{"compound": "aluminum nitride (AlN)", "system": "V_Al–Y_Al center, charge 0, spin 3/2, about Cs symmetry, nucleus: Al with 4 N at 1.82 to 1.89 Å, 3.19 Å from the atom with the most spin, mean of 2 alike", "method": "HSE06", "remark": "the isotropic part lacks core polarization", "isotropic component of the aluminum-27 hyperfine interaction [MHz]": -8.94, "b(²⁷Al) = (A_∥ − A_iso)/2 [MHz]": 0.38}
{"compound": "alpha-Al2O3", "space_group": "R-3c", "system": "Si on Al's site next to Si on Al's site, charge +1, spin 1/2, about C1 symmetry, nucleus: Al with 6 O at 1.84 to 1.98 Å, 3.36 Å from the atom with the most spin", "method": "r2SCAN on HSE06 geometries", "remark": "this charge is never the stable one; the isotropic part lacks core polarization", "isotropic component of the aluminum-27 hyperfine interaction [MHz]": 18.2, "b(²⁷Al) = (A_∥ − A_iso)/2 [MHz]": 1.12}